According to AM05, GeTe2 [P-3m1] (at the lattice parameters of SiTe2) has an average DOS within approximately ±0.2 eV of the Fermi level of 0.668 states/eV per atom and a Fermi velocity averaged over the Fermi surface of 5.823 10⁵ m/s.
According to PBEsol, BaBi2ZrO6 [R-3] (pressure: 1.5 GPa) has a lowest Γ-point phonon frequency excluding acoustic modes (imaginary reported as negative) of 56.24 cm-1, a mean electronic dielectric constant ε_∞ of 5.257, a mean long-wavelength refractive index of 2.293 and an extraordinary minus ordinary refractive index of -0.057.
According to r2SCAN, LuTiSi [P4/nmm] (at the lattice parameters of LuTiGe) has a mean NN distance of 2.779 Å and a Si-site bond length averaged over the 9 nearest neighbours of 2.842 Å.
According to PBEsol, CaBi2S4 [C2/m] has an electron effective mass of 0.29 m_e.
At the PBEsol+SOC level, TiPd2In [Fm-3m] shows an average DOS within approximately ±0.2 eV of the Fermi level of 0.847 states/eV per atom and a Fermi velocity averaged over the Fermi surface of 2.903 10⁵ m/s.
At the HSE06 level, In6P4AsSb [P3m1] shows a V/N of 27.5 A^3/atom.
At the PET-OMat-S (machine-learned potential) level, Ti2ZrAl6 [P6/mmm] (remark: without LO-TO splitting) shows a highest phonon wavenumber at q = 0 (without LO–TO splitting) of 433 cm-1.
At the HSE06 level, Ga4SnAs2Se [I-42m] shows a cell parameter a of 5.823 Å, a length of lattice vector c of 11.78 Å, a calculated density of 5.207 g/cm3, a mean NN distance of 2.511 Å and a Ga–neighbour distance averaged over the 4 closest atoms of 2.532 Å.
At the HSE06 level, Na2HgTe2 [I4/mmm] shows a V/N of 37.3 A^3/atom.
At the MACE-MPA-0 (machine-learned potential) level, In2GeS [I-42d] shows a V/N of 28.4 A^3/atom.
According to r2SCAN, Ba3Mg2Cu2As4 [P-3m1] has a calculated density of 5.167 g/cm3, a mean NN distance of 2.812 Å, a cell parameter a of 4.405 Å, a length of lattice vector c of 16.97 Å and a d_avg (Ba site to first-shell neighbours) of 3.402 Å.
According to MS-PBEl, PdCuPO [P4/nmm] has a heat of formation of -0.25 eV per atom.
According to HSEsol+SOC, Heusler TiRu2Al [Fm-3m] has a V/N of 13.4 A^3/atom.
At the PBEsol level, Li6NCl3 [P-3m1] shows a bulk modulus K of 39 GPa.
At the PET-OMat-S+D3(BJ) (machine-learned potential) level, Na2LiRhCl6 [R3] (remark: without LO-TO splitting) shows a highest phonon wavenumber at q = 0 (without LO–TO splitting) of 321 cm-1.
According to r2SCAN, HfMo4 [R-3m] (remark: without LO-TO splitting) has a highest phonon wavenumber at q = 0 (without LO–TO splitting) of 238 cm-1.